Computed values

* Li₈P₂Se (space group Immm): r²SCAN hole effective mass along the a axis 0.30 m0, mh* along b 1.0 m0, c-axis hole mass mh,c 11 m0